Calculated properties

Within r²SCAN, Zn8In in I4/mmm, #139 is found to have a permittivity at 633 nm (ε1) of -33 and a permittivity at 633 nm (ε2) of 3.3.
Within r²SCAN, URh6Pb in P4/mmm, #123 is found to have a permittivity at 633 nm (ε1) of -0.37 and a permittivity at 633 nm (ε2) of 31.
YZrAs in P4/nmm, #129 was studied in r²SCAN, where its permittivity at 633 nm (ε1) equals 3.0 and its permittivity at 633 nm (ε2) equals 12.
VMnFeIr in F-43m was studied in r²SCAN, where its permittivity at 633 nm (ε1) equals -5.6 and its permittivity at 633 nm (ε2) equals 39.
Within r2SCAN+rVV10, FeNbTe2 in P21/c, #14 is found to have a permittivity at 633 nm (ε1) of 9.7 and a permittivity at 633 nm (ε2) of 13.
NbCoIrZn in F-43m, #216 was studied in r²SCAN, where its permittivity at 633 nm (ε1) equals 16 and its permittivity at 633 nm (ε2) equals 23.
Within r²SCAN, Y6Pd2Zn in Immm is found to have a permittivity at 633 nm (ε1) of -3.5 and a permittivity at 633 nm (ε2) of 19.
Within r²SCAN, HfNiPd in I4mm is found to have a permittivity at 633 nm (ε1) of 3.7 and a permittivity at 633 nm (ε2) of 12.
Ti6AlP2 in P-62m, #189 was studied in r²SCAN, where its permittivity at 633 nm (ε1) equals -5.8 and its permittivity at 633 nm (ε2) equals 20.
Within r²SCAN, Cu2ZrGa in Fm-3m, #225 is found to have a permittivity at 633 nm (ε1) of 5.8 and a permittivity at 633 nm (ε2) of 18.
Sc3PtGe3 in C2/m, #12 was studied in r²SCAN, where its permittivity at 633 nm (ε1) equals 4.6 and its permittivity at 633 nm (ε2) equals 15.
Within r²SCAN, NiAu4Zn3 in P4/mmm is found to have a permittivity at 633 nm (ε1) of -16 and a permittivity at 633 nm (ε2) of 14.